Computed values

At the PBE+U level, V2Ta2Ba5O15 in P-3m1 shows an a of 5.741 Å and a c of 11.83 Å.
At the rev-vdW-DF2 level, CuCoO4 in Amm2 shows an a of 3.847 Å, a b-axis length of 2.831 Å, a c of 10.05 Å, a ρ of 5.659 g/cm^3 and a mean NN distance of 1.889 Å.
According to PBE, InGaAl2P4 in P-42m (-2.4% uniaxial strain along [001]) has an a of 5.666 Å, a c of 5.466 Å, a ρ of 3.429 g/cm^3, a mean NN distance of 2.408 Å, a minimum first-shell distance around In of 2.532 Å and a largest In–ligand distance in the first coordination shell of 2.532 Å.
As measured, unstrained Ag (cubic close-packed, Fm-3m) has a density of 10.5 g/cm³. According to PBE, Ag in C2/m (under biaxial strain of -2.4% in the (001) plane) has an a of 4.014 Å, a b-axis length of 4.069 Å, a c of 2.921 Å, a ρ of 10.24 g/cm^3, a mean NN distance of 2.858 Å and a minimum first-shell distance around Ag of 2.858 Å.
According to PBE, Cd3F2Br4 in I4/mmm has an a of 8.111 Å, a c of 8.637 Å, a ρ of 4.061 g/cm^3, a mean NN distance of 2.454 Å, a minimum first-shell distance around Cd of 2.159 Å and a largest Cd–ligand distance in the first coordination shell of 2.690 Å.
According to PBEsol, InAg2Ni in P3m1 (at p = 4 GPa) has an a of 2.922 Å, a c of 8.591 Å, a ρ of 10.17 g/cm^3, a mean NN distance of 2.654 Å, a minimum first-shell distance around Ag of 2.619 Å and a largest Ag–ligand distance in the first coordination shell of 2.922 Å.
As measured, ZrOS (cubic, P213) has a density of 4.87 g/cm³. At the PBEsol level, ZrOS in P-4m2 shows an a of 3.709 Å, a c of 8.256 Å, a ρ of 4.072 g/cm^3 and a mean NN distance of 2.200 Å.
According to PBE, TiSi2C3 in I-4m2 has an a of 3.165 Å, a c of 13.67 Å, a ρ of 3.397 g/cm^3, a mean NN distance of 1.927 Å, a minimum first-shell distance around Ti of 2.028 Å and a largest Ti–ligand distance in the first coordination shell of 2.028 Å.